First-principles data

Crystal	Space group	System	Theory	Remark	Result
amorphous In-Zn-O with In:Zn = 1:3	-	O atom (bonded to 1 In and 3 Zn; 3.79 Å from the defect) at two interstitial H from a split H2 (charge 0; as one H on metal and a hydroxyl; the metals nearest to either H are Zn at 1.6 Å, Zn at 2.3 Å, Zn at 2.4 Å, Zn at 2.4 Å and Zn at 2.6 Å)	HSE06 on r²SCAN geometries	such values missed their lab check; a learned potential made the glass	C_Q (e²qQ/h) of ¹⁷O 0.85 MHz
hydroxylated rutile SnO2(110) with 4.7 on-top OH and 4.7 bridging OH per square nanometre	-	reaction O-H* + Sn(OMe)4 → O-Sn(OMe)3* + MeOH (first ligand exchange), periodic surface cell, 1.29 nm²	r²SCAN+rVV10	other bonds change too; sensitive to the slab's thickness	TS distance between the H and O atoms that become bonded 0.99 angstrom; TS distance between the Sn and O atoms that become bonded 1.99 angstrom; d(O–H) at the TS (bond cleaved) 2.06 angstrom; d(Sn–O) at the TS (bond cleaved) 2.21 angstrom; lower bound on the magnitude of the imaginary frequency at the transition state 202 1/cm
alpha-phase Al2O3 with a clean exposed (1-102) plane	-	ordered monolayer of the amine C18H39N (R-NH2 → RNH2*, R = octadecyl)	BEEF-vdW on rev-vdW-DF2 geometries	this kind of calculation missed its lab check	grafting density σ with the lower energy per molecule (tested at 2.74 and 4.11) 2.74 molecules/nm²
one Cl atom on free-standing pristine monolayer 1H-WSe2	-	-	RPBE-D3(0) on r²SCAN+rVV10 geometries	barely checked against measurements	E_ads at the preferred site (vs. isolated atom, > 0 if bound) 1.05 eV; adsorption energy referenced to ½ Cl2, at the deepest site 0.24 eV
amorphous In-Zn oxide (In:Zn = 2:1)	-	O atom (bonded to 2 In and 2 Zn; 3.42 Å from the defect) at interstitial H (charge -1; as a hydroxyl; nearest metals Zn at 2.4 Å, In at 2.6 Å, In at 2.7 Å, Zn at 2.8 Å and In at 2.9 Å)	DFT (r2SCAN)	such values missed their lab check; a learned potential made the glass; it may ionize in a larger cell; metals trap two of the electrons, and in HSE06 such forms are almost never as stable as charge +1; includes a lasting rearrangement of the glass	C_Q (e²qQ/h) of ¹⁷O -1.49 MHz; asymmetry ηQ of the quadrupole coupling tensor 0.47
α-cristobalite SiO2(101) surface with 4.9 single silanol groups per nm²	-	band of the O-H stretch of OH bonded to Ru (one mode per cell) at the reacting site after the step O-Ru(C5H5)* + H2O + H2O → O-Ru(OH)* + CpH + H2O (earlier: RuCp2 binds at O-H and loses Cp as CpH), supercell cross-section 1.6 nm²	r²SCAN+rVV10	not checked against measurements; the product may have lower forms	IIR per cell (E ⊥ surface) 11 km/mol
anatase O2Ti	-	Bi substitutional on Ti, charge 0, spin 1/2, about D2d symmetry, nucleus: O with 3 Ti at 1.88 to 2.04 Å, 4.35 Å from the atom with the most spin, mean of 4 alike	hybrid DFT (HSE06)	this charge is never the stable one	integrated p spin density inside the atomic PAW sphere 0.010 electrons
amorphous In-Ga-Zn oxide (In:Ga:Zn = 5:1:3)	-	O atom (neighbours Zn at 1.92 Å (which has 3 O), In at 2.08 Å (5 O), In at 2.15 Å (5 O), In at 2.57 Å (5 O); 2.55 Å from the defect) at an O vacancy holding one H (charge -1; as H on metal; the missing O was bonded to 4 In; nearest metals In at 1.7 Å, In at 1.8 Å, In at 2.2 Å, In at 2.4 Å and Zn at 3.2 Å)	LAK on r²SCAN geometries	such values missed their lab check; a learned potential made the glass; it may ionize in a larger cell; metals trap two of the electrons, and in HSE06 such forms are almost never as stable as charge +1	C_Q (e²qQ/h) of ¹⁷O 2.39 MHz; asymmetry ηQ of the quadrupole coupling tensor 0.15
Re on W's site in amorphous W4N	-	mean over sites	DFT (r2SCAN)	not checked against measurements; a learned potential made the glass; some hops differ from the host atom's; sites were chosen for an easy hop of the host's atom	defect-pair binding energy with a neighbouring V_W (positive: attractive, negative: repulsive) -0.04 eV; vacancy-hop activation energy relative to W self-diffusion (migration barrier difference minus binding energy) 0.32 eV
tantalum carbide Ta2C	P-3m1	zinc impurity atoms dissolved, element-rich limits at μi = μi(pure element) or where a vacancy formation energy reaches zero, other compounds neglected	DFT (r2SCAN)	not checked against measurements	equilibrium activation energy for diffusion by the interstitial mechanism, relative to its most stable site (Ta-rich limit) 5.48 eV; equilibrium activation energy for diffusion by the interstitial mechanism, relative to its most stable site (C-rich limit) 6.57 eV
antiparallel bilayer of GaSe-type InS on SnSe2 in AbC BaaB stacking	-	site letters run upward, cations lowercase and anions uppercase, layers constrained to equal in-plane lattice constants	HSE06 on r²SCAN+rVV10 geometries	not checked against measurements	valence-band maximum (VBM) aligned to the vacuum above the slab (at a fraction 0.25 of the Γ→M line) -6.616 eV; layer 1 contribution to the VBM (layers counted from the bottom) 100 %; layer 2 contribution to the VBM (layers counted from the bottom) 0.00 %; CBM at M vs. vacuum (top surface) -5.149 eV; fraction of the CBM state localized on layer 1 from the bottom 98 %; fraction of the CBM state localized on layer 2 from the bottom 2 %
Si(100)-(2×1), with one OH and one H on each dimer, and every OH on the same side of the row	-	band of the Mo-O stretch of O bonded to Mo (one mode per cell) at the reacting site after the step O-H* + O-MoO2Cl* → (O)2MoO2* + HCl (earlier: MoO2Cl2 binds at O-H and loses Cl as HCl), 1.2 nm² cell	DFT-PBEsol	not checked against measurements; the product may have lower forms	IIR per cell (E ⊥ surface) 90 km/mol